Calculated properties

MnNiN [P2/m, no. 10], m/n superlattice, m = 1, n = 1 by SevenNet-0 (machine-learned potential) → bulk elastic modulus 175 GPa